Calculated properties

hexagonal CuSiO3 [P-62m, No. 189] | r2SCAN+U+rVV10 (remark: the magnetic order is undecided) | largest atomic moment 0.74 μB | magnetisation 0.06 T | lead of parallel spins over the best other order -1 meV per magnetic atom
orthorhombic CePt4Ga [Cmmm, No. 65] | DFT-r2SCAN | density 15.14 g/cm³ | energy above competing phases -27 meV/atom | cohesive energy 5.87 eV/atom | states at Fermi level 0.57 per eV per atom
monoclinic MgVSi2O6 [P21/c, No. 14] | r2SCAN+U | largest atomic moment 2.20 μB | magnetisation 0.00 T | lead of parallel spins over the best other order -87 meV per magnetic atom
NaBiTe2 [C2/c], (130) surface | r2SCAN+rVV10 | surface energy 0.36 J/m²